First-principles data

formula & system & theory & remark & ²⁹Si a_iso [MHz] & anisotropic HF interaction constant b for ²⁹Si (defined by A∥ = a + 2b) [MHz] \\
\hline
4H-CSi & nearest-neighbor B(C)–Cl(C) pair, 4H polytype, charge -1, spin 1/2, on the hexagonal site of C and the quasi-cubic site of C, about C1 symmetry, nucleus: Si with 4 C at 1.89 to 1.90 Å and 1 Si at 2.64 Å, 2.64 Å from the atom with the most spin & PBEsol on HSE06 geometries & the isotropic part lacks core polarization & -14.8 & -1.58 \\
c-Si & nearest-neighbor S(Si)–Se(Si) pair, charge +1, spin 1/2, about C3v symmetry, nucleus: Si with 4 Si at 2.35 to 2.37 Å, 5.9 Å from the atom with the most spin, mean of 6 alike & PBEsol on HSE06 geometries & probably depends on the cell's size; sensitive to the k-mesh; the isotropic part lacks core polarization & -10.8 & -0.30 \\